When CSi7 (P-4m2) is calculated with PET-OMat-S (machine-learned potential), the K_0 is 101 GPa. When YbZrS2F2 (P4mm) is calculated with SevenNet-0 (machine-learned potential), the K_0 is 109 GPa.